Compound & Case & Theory & Remark & Highest stable charge [e] & Lowest stable charge [e] \\
\hline
β-Ga₂O₃ & Sr replacing Ga, 4i Wyckoff site, 6 O neighbours, mean distance 2.00 Å & r2SCAN with HSE06 band edges & a further charge may be stable; this method missed its lab check & 0.00 & -1 \\